Simulation summary

Q: What does r2SCAN-D4//ωB97X-D3(BJ) give for gaseous 1-C6H12 (name: 1-hexene) (remark: this method's mean absolute error is over its lab check's limit)?
A: The vertical ionization energy is 9.21 eV.

Q: What does RPBE ΔSCF on r2SCAN+rVV10 geometries give for a surface Ta atom (bonded to 5 N, and to O of the adsorbate; 0.6 Å below the adsorbate-free surface's top heavy atom; one of 2 alike) beside reacted EtCOOH (split into C3H5O2 (on Ta) and H (on Ta)) on clean cubic TaN(100) in a distorted geometry (adsorbate coverage of 0.65 per nm²) (remark: its lab check passed, but had no case like this; the thin slab distorts; the surface is metastable, as it has a lower form; the slab is probably too thin, so it may be 0.4 eV off; its calibration, in a metal, may not carry over; other products may be lower)?
A: The core-level Ta 4f7/2 binding energy (from the Fermi level, calibrated to one measured line) is 23.79 eV.